Simulation summary

PBE gives La2PbSnO6 [I4/m] a calculated band-gap energy of 1.29 eV.

PBE gives ordered W₀.₅Mo₀.₅ [Cmmm] (under biaxial strain of +3% in the (010) plane) a calculated band-gap energy of 0.00 eV.

PBEsol gives Pb₅C₄Ge [R3m] (at a pressure of 2 GPa) a calculated band-gap energy of 0.00 eV.

PW91 gives RuCuAl₄ [P4/nmm] a calculated band-gap energy of 0.00 eV.